First-principles data

crystal & space group & functional & magnetic moment per atom [μB per atom] \\
\hline
strontium indium nitride (Sr4In2N) & I4_1/amd & r²SCAN+rVV10 & 0.00 \\
titanium technetium carbide (Ti4Tc2C5) & P-3m1 & r²SCAN & 0.00 \\
Heusler LiPd2Ga & Fm-3m & r²SCAN & 0.00 \\
BaTiO3 (barium titanate) & Cmc2_1 & r²SCAN & 0.00 \\
yttrium scandium boride (YScB4) & Pmmm & r²SCAN & 0.00 \\
titanium carbide (Ti7C) & R3m & PBEsol & 0.00 \\
1T-niobium disulfide & P-3m1 & r²SCAN & 0.00 \\
Nb2N & I41/amd & r²SCAN & 0.00 \\